First-principles data

[PBE0-D3(BJ)//ωB97X-D3(BJ)] gas-phase NH₂⁺ formation via e⁻ + SnH(NH₂)₂ → SnH(NH₂) + NH₂⁺ + 2e⁻ (remark: not checked against measurements): thermochemical threshold at 0 K = 12.69 eV
[CCSD(T)//ωB97X-D3(BJ)] the gas-phase dissociative ionization e⁻ + C2F5CN → CF2CF2CN + F⁺ + 2 e⁻, parent molecule: pentafluoropropionitrile: thermochemical threshold at 0 K = 22.67 eV
[PBE0-D3(BJ)//ωB97X-D3(BJ)] gas-phase dissociative electron attachment e⁻ + SiCpH → SiCp⁻ (rearranged) + H (remark: not checked against measurements; a ground state's spin is unsure): thermochemical threshold at 0 K = 2.35 eV
[B2GP-PLYP-D3(BJ)//ωB97X-D3(BJ)] electron-impact dissociative attachment of BiI₂ gas forming BiI and I⁻ (remark: not checked against measurements): thermochemical threshold at 0 K = -1.15 eV